With optB88-vdW//rev-vdW-DF2, we obtain for the decomposition of surface-bound CH3CH(CH3)N to surface-bound CH3C(CH3)N and hydrogen adatom on Cu(111) (remark: not checked against measurements) a reaction energy (each species adsorbed separately) of 0.02 eV.